DFT results

Crystal  System  Method  Remark  Result
wurtzite ZnO with Ca on 8.33% of the cation sites  (0001) film at -1% biaxial strain, one quasi-random Zn44Ca4O48 cell, lowest unconstrained path found for polarization reversal in 48 formula units  r2SCAN  not checked against measurements  switching barrier 56.1 meV per formula unit
clean Ge(100)-p(2×2) with buckled dimers  Zr atom (in Cl3Zr; bonded to 3 Cl, and to 3 Ge of the surface) of the adsorbed product of the step ZrCl4 → ZrCl3* + Cl*, θ = 0.78 nm⁻²  HSE06 ΔSCF on r2SCAN+rVV10 geometries  its lab check passed, but had no case like this; its calibration, in a metal, may not carry over; the product may have lower forms; less sure, as electrons probably drifted into a level that the hole pulls down; less sure for a transition metal in a compound  core-level Zr 3d5/2 binding energy (from the vacuum level of the adsorbate-free surface, calibrated to one measured line) 185.45 eV
bare β-Ga2O3 (010) surface  surface O atom (bonded to 2 Ga, and to Zn of the adsorbate; 0.4 Å above the adsorbate-free surface's top heavy atom) beside reacted ZnEt2 (split into C2H5Zn (on Ga and O) and C2H5 (on Ga)), θ = 0.73 nm⁻²  r2SCAN on r2SCAN+rVV10 geometries  the surface is metastable, as it has a lower form; other products may be lower  Bader charge of O (ground state) -1.26 e; Bader charge of O (with the core hole, counting its charge) -0.77 e
single Ir adatom on the Nb(110) surface  -  r2SCAN+rVV10  this method missed its lab check on metal adatoms  adsorption energy from the free atom (negative if bound) -7.736 eV
InP:Hg (F-43m, N_Hg = 3.1×10²⁰ cm⁻³, 1.56% of In sites)  periodic neutral dopants, pristine r2SCAN+rVV10 cell  r2SCAN  not checked against measurements  change from spin-orbit coupling in the Fermi level's depth in the band (undoped host with as many holes in rigid bands) 0.025 eV
HO2⁻ oxidation of the Si-Si bond in SiF3-Si(SiH3)(GeH3)2, a cluster model of SiGe, in water  with 3 extra water molecules treated explicitly, 1 mol L⁻¹ etchant, oxidation via a multistep mechanism  ωB97M-V/SMD//B3LYP-D4  this method missed its lab check; no saddle was found, so a constrained structure stands in for it  electronic energy of the first transition state relative to the separated reactants (Si-O forms) -34.4 kJ/mol
β-Si3N4(0001) at surface densities of 6.0 F nm⁻² and 6.0 NH nm⁻²  etch step (*N)2(*NH)SiF + HF(g) + H2O(g) → (*N)(*NH)SiF2 + *NH + H2O(g) (HF breaking the Si-N back bond (to *N), with H2O as the proton's relay), 1.50 nm² slab model  HSE06-D3(BJ)//r2SCAN+rVV10 with a ωB97M-V cluster correction  r2SCAN+rVV10 missed its lab check on barriers  activation barrier (from the adsorbed state) 1.40 eV; transition-state energy (relative to the separated reactants) 0.53 eV; reverse barrier (from the adsorbed products) 0.80 eV
zinc blende SiC  Mo substituting for Si (Mo_{Si}), 3C polytype, charge +1, spin 1/2, about D2d symmetry, nucleus: Si with 4 C at 1.88 to 1.89 Å, 6.18 Å from the atom with the most spin, mean of 8 alike  HSE06  -  net spin on the atom (in its Voronoi cell) 0.001 electrons
atomic O adsorbed on Al/Co-terminated CoAl(110) precovered with 6.6 CO per nm²  0.91 nm² cell  r2SCAN+rVV10//rev-vdW-DF2  the same calculation in rev-vdW-DF2 missed its lab check on clean surfaces; the energy of spin polarization is rev-vdW-DF2's; the slab's lower magnetic state isn't used  formation energy (against H2O(g) and H2(g)) -1.21 eV; change in adsorption energy from the clean surface (positive if weaker) -0.38 eV
TaCl dissociation (TaCl* → Ta* + Cl*) on TaSi2(10-12), Si terminated, at an Si precoverage of 15.7 per nm²  lateral cell area: 1.53 nm²  RPBE//rev-vdW-DF2  an adsorbed state may be short-lived; the layer has a lower arrangement that the search missed; the surface itself rearranges; the layer rearranges into a higher form than its reference, and a lower one may exist; the layer is metastable; only an estimate, as no saddle converged; the top lies below the separated reactants or products  activation barrier from the adsorbed reactant 0.71 eV
a Ge dangling bond (backed by two Si and one Ge) near the interface of SiO2 on relaxed Si0.5Ge0.5(001)  0.5 Å into the Si0.5Ge0.5 from interface 2, total charge +1, reaction: Ge-H + H in a bond of the channel → bare Ge + H2  HSE06  one path at one site in one model; this method missed its lab check  energy of the transition state relative to the neutral dangling bond alone, H2 in the gas and a hole at the valence edge of Si0.5Ge0.5 1.13 eV; energy of the final state relative to the neutral dangling bond alone, H2 in the gas and a hole at the valence edge of Si0.5Ge0.5 0.43 eV
m-HfO2  C–Sc complex (C_{O}–Sc_{Hf}), defect charge +1, O site with CN = 3, C1 point symmetry  PBEsol at r2SCAN's lattice  the ground state's spin is unsure  bond length C-O (at the defect) 1.309 Å
first intermediate in the aqueous cleavage of the Sn-O bond of Sn(OH)3-OGa(OH)2(H2O) (a cluster model of an oxide of In, Ga, Zn or Sn, such as IGZO or ITO) by H2O2 (keeping its O-O bond)  3 further explicit waters, etchant at 1 mol/L, a path on which the metal first binds the new group; at this point: with the bond whole and a new group other than water on the metal  ωB97M-V/SMD//B3LYP-D4  -  Sn-O Wiberg bond order (bond to the leaving group) 0.38; intrinsic atomic orbital charge on the leaving O -0.83 e
surface reaction CH3CH2I_ads → CH2CH2I_ads + H_ads on Ru(0001) with 2.9 × 10¹⁴ cm⁻² of preadsorbed PF3  lateral cell area: 1.02 nm²  harmonic transition-state theory on RPBE//rev-vdW-DF2  -  log10 of the forward rate constant in s⁻¹ (200 °C) -0.4; log10 of the forward rate constant in s⁻¹ (300 °C) 1.8; log10 of the forward rate constant in s⁻¹ (400 °C) 3.3
F/GaAs(110) with 4.4 F atoms nm⁻² adsorbed on the originally clean surface  A = 1.35 nm² per surface cell  r2SCAN+rVV10  a rebuilt layer, which a real surface needn't reach; from a provisional projection  mean ICOHP of the intact back bonds to As before the modification (surface Ga bonded to 2 F of the added atoms) -5.43 eV; mean ICOHP of the intact back bonds to As after the modification (surface Ga bonded to 2 F of the added atoms) -5.39 eV
H-decorated V_N near the interface between Al2O3 and GaN(0001)  4.1 Å from the Al2O3/Ga-face GaN(0001) interface (interface 1), on the GaN side  TASK  one site in one model; the passivant doesn't stay bonded at the defect; the same calculation in HSE06 missed its lab check  transition level above valence band of GaN (+2/0) 1.73 eV
C replacing an outer-sublayer N atom in free-standing monolayer WSi2N4  -  rev-vdW-DF2  a shallow level, mostly set by the cell's size; depends on the cell's size; such values missed their lab check  transition level above valence band (0/-1) 0.39 eV; transition level below conduction band (0/-1) 1.69 eV; transition level relative to the vacuum level (0/-1) -4.96 eV
bare Pt(111)  Cl atom (bonded to 3 Pt of the surface) of adsorbed atomic Cl, coverage 0.94 per nm²  r2SCAN ΔSCF on r2SCAN+rVV10 geometries  not checked against measurements  core-level Cl 2p3/2 binding-energy shift (relative to Cl bonded to H in gaseous HCl, after adding the adsorbate-free surface's work function) -3.12 eV; initial-state part of the Cl 2p3/2 shift (relative to Cl bonded to H in gaseous HCl, after adding the adsorbate-free surface's work function) 1.77 eV; final-state (screening) part of the Cl 2p3/2 shift (relative to Cl bonded to H in gaseous HCl, after adding the adsorbate-free surface's work function) -4.89 eV
reaction Si2Cl6* → 2 SiCl3* on Ni/Si-terminated NiSi(111) precovered with 1.9 (Cp) per nm²  lateral cell area: 1.54 nm²  rev-vdW-DF2  the barrier may be too low, as DFT didn't follow the whole path; DFT didn't follow the whole path  Si-Si distance in the transition state (breaking bond) 3.21 Å; magnitude of the transition state's imaginary frequency (rigid slab) 102 cm-1; net Bader charge on the adsorbate in the transition state -1.00 e
B4 ZnO  As substituting for O (As_{O}), total spin moment of 1 μB in the +4 charge state and 0 μB in the +3 charge state  DD-r2SCAN  it has rearranged away from the named sites; one charge is never the lowest (negative U); the same atoms are lower as another defect; an unsure charge correction; such barriers missed their lab check, and real ones can be far lower  Marcus capture barrier (electron capture at charge +4) 0.54 eV; classical capture barrier from the configuration-coordinate curves (hole capture at charge +3) 0.00 eV; Marcus capture barrier (hole capture at charge +3) 0.00 eV
a-In-Zn-O (cation ratio In:Zn = 1:2)  O atom (bonded to 1 In and 3 Zn; 3.88 Å from the defect) at two interstitial H from a split H2 (charge 0; as one H on metal and a hydroxyl; the metals nearest to either H are Zn at 1.6 Å, Zn at 2.4 Å, Zn at 2.4 Å, Zn at 2.5 Å and In at 2.6 Å)  r2SCAN  not checked against measurements; a learned potential made the glass; with the core hole its sign may differ  initial-state O 1s binding-energy shift (relative to its element's mean in the defect-free film) 0.28 eV; initial-state O 1s binding-energy shift (relative to the same atom without the defect) 0.00 eV
a-In–Ga–Zn–O with cation ratio In:Ga:Zn = 1:4:1  O atom (bonded to 2 In, 1 Ga and 1 Zn; 3.26 Å from the defect) at interstitial H (charge -1; as a hydroxyl; nearest metals Ga at 2.5 Å, In at 2.7 Å, In at 2.8 Å, In at 3.2 Å and Ga at 3.2 Å)  HSE06 on r2SCAN geometries  such values missed their lab check; a learned potential made the glass; metals trap two of the electrons, and in HSE06 such forms are almost never as stable as charge +1  quadrupole coupling C_Q of ¹⁷O -3.15 MHz
single adatom of Sn on a one-layer-thick WS2 sheet  -  transition-state theory on PBEsol with r2SCAN+rVV10's prefactor  the same calculation in r2SCAN+rVV10 missed its lab check on barriers  rate per path of hopping in the easiest direction (25 °C) 1.5e+08 s⁻¹; rate per path of hopping in the easiest direction (100 °C) 9.4e+08 s⁻¹; rate per path of hopping in the easiest direction (250 °C) 7.5e+09 s⁻¹; rate per path of hopping in the easiest direction (400 °C) 2.4e+10 s⁻¹
Cl-decorated V_N near the interface between Si3N4 and the polar Al0.25Ga0.75N surfaces  1.2 Å inside a-Si3N4, from interface 1, the metal face (0001) of Al0.25Ga0.75N against Si3N4  r2SCAN  one site in one model; includes a wider rearrangement of the stack; the same calculation in HSE06 missed its lab check  transition level above valence band of Al0.25Ga0.75N (+2/0) 2.53 eV
Si2H6(ads) → 2 SiH3(ads) on Mo(110) with 7.1 preadsorbed F atoms per nm²  lateral cell area: 1.12 nm²  harmonic transition-state theory on r2SCAN+rVV10//rev-vdW-DF2  the same calculation in rev-vdW-DF2 missed its lab check on clean surfaces' barriers; the layer rearranges into a higher form than its reference, and a lower one may exist; an adsorbate has partly split; an adsorbed state may be short-lived; it may split as it lands; no saddle, and the path may rise further  log10 of the forward rate constant in s⁻¹ (200 °C) 8.3; log10 of the forward rate constant in s⁻¹ (300 °C) 9.1
HfO2 in the tetragonal P42/nmc phase with 3.12% yttrium and 3.12% vanadium substitution on the cation sublattice  fully relaxed, single Hf30YVO64 SQS  r2SCAN  the same calculation in r2SCAN+rVV10 missed its lab check; the tetragonal cell is distorted, and is tetragonal only on average; the cell is held, and may deform if free; linear only in small fields  mean static permittivity (at fixed strain) 33.7; lowest principal static permittivity (at fixed strain) 18.8; middle principal static permittivity (at fixed strain) 38.3; highest principal static permittivity (at fixed strain) 44.1
amorphous InGaZnO4 with 6.9 OH per nm²  band of the antisymmetric C-H stretch of CH3 bonded to C (4 modes per cell) at the reacting site before the step O-H* + O-SiH2(NEt2)* → (O)2SiH2* + HNEt2 (earlier: SiH2(NEt2)2 binds at O-H and loses NEt2 as HNEt2), 1.2 nm² cell  PBEsol  not checked against measurements; one small patch, and a learned potential made the glass; rough, from few k-points  infrared intensity (per cell, summed over both in-plane directions) 45 km/mol
reaction HfH(NH2)CpCl2* → HfH(NH2)Cl2* + (Cp)* on Hf/N-terminated HfN(100)  -  harmonic transition-state theory on optB88-vdW//rev-vdW-DF2  the same calculation in rev-vdW-DF2 missed its lab check on barriers  log10 of the forward rate constant in s⁻¹ (200 °C) 5.0; log10 of the forward rate constant in s⁻¹ (300 °C) 6.3; log10 of the forward rate constant in s⁻¹ (400 °C) 7.3; log10 of the backward rate constant in s⁻¹ (300 °C, per site at unit coverages) 2.2
cubic BAs  Zr at an interstitial site (Zr_{i}), most stable configuration on the diffusion path  DD-r2SCAN  not checked against measurements  lowest principal value of the elastic dipole (positive if it expands the crystal) (charge 0) 13.1 eV; middle principal value of the elastic dipole (positive if it expands the crystal) (charge 0) 13.1 eV; highest principal value of the elastic dipole (positive if it expands the crystal) (charge 0) 53.9 eV
clean (10-10)-oriented GaN surface  surface Ga atom (bonded to 3 N, and to F of the adsorbate; 0.1 Å below the adsorbate-free surface's top heavy atom; one of 2 alike) beside the adsorbed product of the step WF6 → WF5* + F*, θ = 1.01 nm⁻²  HSE06 ΔSCF on r2SCAN+rVV10 geometries  its lab check passed, but had no case like this; the product may have lower forms  core-level Ga 2p3/2 binding-energy shift (relative to the substrate's own line) 0.56 eV
initially unpassivated rhodium (111) surface with bromine adsorbed to an areal density of 12.1 atoms/nm²  A = 0.75 nm² per surface cell  r2SCAN+rVV10  a rebuilt layer, which a real surface needn't reach; r2SCAN+rVV10's magnetism here may be an artefact  mean Bader charge before the modification (lifted surface Rh bonded to 5 Br of the added atoms) -0.05 e; mean Bader charge after the modification (lifted surface Rh bonded to 5 Br of the added atoms) 0.68 e
amorphous In-Ga oxide (In:Ga = 1:5)  In atom (bonded to 5 O at 2.06 to 2.33 Å), defect-free, quenched sample 7  LAK on r2SCAN geometries  such values missed their lab check, which had only other elements; a learned potential made the glass  quadrupole coupling C_Q of ¹¹⁵In 195 MHz